{"compound": "ordered Li2Cd0.5Zn0.5In2Se2S3", "space_group": "Pmc2_1, orthorhombic", "method": "r2SCAN+rVV10", "enthalpy of formation [eV per atom]": -1.02}
{"compound": "Mg16Ge16Sb31N", "space_group": "P2, monoclinic", "method": "HSEsol", "enthalpy of formation [eV per atom]": -0.10}
{"compound": "YRhWO6", "space_group": "Pna21", "method": "DFT (r2SCAN)", "enthalpy of formation [eV per atom]": -2.43}
{"compound": "SrBi2O4", "space_group": "I4/mmm", "method": "r2SCANh", "enthalpy of formation [eV per atom]": -1.75}
{"compound": "Mg2Pt3O6(OH)4", "space_group": "R-3, rhombohedral", "method": "DFT (r2SCAN)", "enthalpy of formation [eV per atom]": -1.24}
{"compound": "Ga2Al2O5", "space_group": "C2/c, monoclinic", "method": "hybrid DFT (HSE06)", "enthalpy of formation [eV per atom]": -2.45}
{"compound": "InAs3O9", "space_group": "P-6c2, hexagonal", "method": "DFT (r2SCAN)", "enthalpy of formation [eV per atom]": -1.34}
{"compound": "Hf4Zr2N5", "space_group": "C2/m", "method": "DFT (PBEsol)", "enthalpy of formation [eV per atom]": -1.76}
{"compound": "Ca3Ga2As2S2", "space_group": "R-3m, rhombohedral", "method": "r2SCANh", "enthalpy of formation [eV per atom]": -1.55}
{"compound": "CaSnTe2", "space_group": "Cmcm, orthorhombic", "method": "HSE06+D3", "enthalpy of formation [eV per atom]": -1.05}
{"compound": "HfTi2N3", "space_group": "P-3m1", "method": "DFT (r2SCAN)", "enthalpy of formation [eV per atom]": -1.92}
{"compound": "CrAs (chromium arsenide)", "space_group": "P6_3/mmc, hexagonal", "method": "DFT (r2SCAN)", "enthalpy of formation [eV per atom]": -0.40}
{"compound": "Rb2HgH4", "space_group": "Fddd", "method": "r2SCANh", "enthalpy of formation [eV per atom]": -0.14}
{"compound": "In (indium)", "space_group": "Pmmm, orthorhombic", "method": "r2SCAN+rVV10", "enthalpy of formation [eV per atom]": 0.02}
{"compound": "CuZr2N3", "space_group": "P6_3/mmc, hexagonal", "method": "DFT (r2SCAN)", "enthalpy of formation [eV per atom]": -1.37}
{"compound": "Li2Sc2Hf2N5", "space_group": "P-3m1, trigonal", "method": "DFT (r2SCAN)", "enthalpy of formation [eV per atom]": -1.78}
{"compound": "Ca2BeZn3P4", "space_group": "C2/m, monoclinic", "method": "DFT (r2SCAN)", "enthalpy of formation [eV per atom]": -0.84}
{"compound": "Ti3Cu4Sn4", "space_group": "P-43m, cubic", "method": "DFT (r2SCAN)", "enthalpy of formation [eV per atom]": -0.16}
{"compound": "MgScHf2N4", "space_group": "I-4m2", "method": "DFT (r2SCAN)", "enthalpy of formation [eV per atom]": -1.89}
{"compound": "ThSiS4", "space_group": "I-42d", "method": "DFT (r2SCAN)", "enthalpy of formation [eV per atom]": -1.50}
{"compound": "Li2MnW3O12", "space_group": "P2/c, monoclinic", "method": "r2SCAN+U", "enthalpy of formation [eV per atom]": -2.18}
{"compound": "Ga2S3 (gallium(III) sulfide)", "space_group": "P4_2nm, tetragonal", "method": "HSEsol", "enthalpy of formation [eV per atom]": -0.71, "experiment": "Ga2S3 (Cc): formation enthalpy -122.8 kcal/mol (298 K)"}
{"compound": "Ni3Pd", "space_group": "P4/mmm, tetragonal", "method": "DFT (r2SCAN)", "enthalpy of formation [eV per atom]": 0.04}
{"compound": "CoTi2Se4", "space_group": "C2/m, monoclinic", "method": "DFT (r2SCAN)", "enthalpy of formation [eV per atom]": -1.09}